Computed values

SOGGA11 run on monoclinic ZrTa3SiGe3Te4 [No. 8] (remark: doubtful: it includes the strain energy of another functional's geometry) finished: mixing energy relative to ZrTa3Si4Te4 and ZrTa3Ge4Te4 in the I4mm structure = 1.813 meV/atom